tetragonal As1 Mg1 Pd1 Pt4 in P4/mmm by DFT (r2SCAN) (remark: metallic, and in good metals electrons carry most of the heat) -> bulk over shear modulus 2.63, longitudinal sound speed 4.42 km/s, transverse sound speed 2.22 km/s, mean sound speed 2.49 km/s, Debye temperature 295 K, minimum lattice thermal conductivity 0.78 W/(m K)
orthorhombic Cu1 Fe2 Ni1 in Pmmm by DFT (r2SCAN) (remark: metallic, and in good metals electrons carry most of the heat) -> bulk over shear modulus 2.31, longitudinal sound speed 5.79 km/s, transverse sound speed 3.03 km/s, mean sound speed 3.39 km/s, Debye temperature 448 K, minimum lattice thermal conductivity 1.3 W/(m K)